Computed values

According to DD-PBE0 on HSE06 geometries, the point defect F_i in InGaZnO4 (space group P2/m, #10) (Ga and Zn ordered in rows, charge +2, spin 3/2, about Cs symmetry) has a summed spin population Σρ(F) of 0.04 electrons, a summed spin population Σρ(Ga) of -0.05 electrons, a summed spin population Σρ(In) of -0.01 electrons, a summed spin population Σρ(O) of 2.99 electrons and a summed spin population Σρ(Zn) of 0.04 electrons.
According to rev-vdW-DF2//r²SCAN+rVV10, the reaction [C5H9O2]* + Ru(EtCp)2 → EtCp* + [C5H9O2]Ru(EtCp) (Ru(EtCp)2 = bis(ethylcyclopentadienyl)ruthenium) at a full inhibitor layer of pivalic acid (bound by tBuCOOH + OH* → C5H9O2* + H2O; 0.7 per nm²) on methylated amorphous SiO2 (a model of SiOCH), with 2.8 Si-CH3 and 1.4 OH per nm² (1.45 nm² cell) (remark: not checked against measurements; one patch of a glass that a learned potential made; the slab may have a lower form) has a reaction energy between isolated reactants and isolated products of 2.74 eV.
According to HSE06 ΔSCF on r²SCAN+rVV10 geometries, a surface Cl atom (bonded to Sn of the adsorbate; 0.3 Å below the adsorbate-free surface's top heavy atom) beside reacted Sn(NMe2)4 (split into C4H12Cl2N2Sn (with Cl2 from the slab, with no bond to the surface) and 2 × C2H6N (on Si)) on Si(100)-(2×1):Cl with Cl–Si–Si–Cl dimers (coverage 0.85 per nm²) (remark: its lab check passed, but had no case like this; other products may be lower) has a Cl 2p3/2 core-electron binding energy (CEBE) from the adsorbate-free substrate's vacuum level on a scale anchored to one measured line of 204.03 eV.
According to r²SCAN on HSE06 geometries, interstitial Fe in monoclinic HfO2 (space group P21/c) (charge 0, spin 1, about C1 symmetry, nucleus: O with 4 Hf at 2.16 to 2.32 Å and 1 Fe at 2.41 Å, 2.41 Å from the atom with the most spin) (remark: the sign means little, as η is near 1) has a ¹⁷O nuclear quadrupole coupling e²Qq/h of 0.69 MHz.
According to harmonic transition-state theory on optB88-vdW//rev-vdW-DF2, the step in which adsorbed CH3C(C)CC(CH)CH2 and adsorbed O react to give adsorbed CH2C(C)CC(CH)CH2 and adsorbed OH on Ru(10-15) (remark: the same calculation in rev-vdW-DF2 missed its lab check on barriers) has a log10 of the forward rate constant in site⁻¹ s⁻¹ at 200 °C and unit coverages of 0.5, a log10 of the forward rate constant in site⁻¹ s⁻¹ at 300 °C and unit coverages of 2.5, a log10 of the forward rate constant in site⁻¹ s⁻¹ at 400 °C and unit coverages of 3.9 and a log10 of the reverse rate constant in s⁻¹ at 300 °C, per site at unit coverages of 2.7.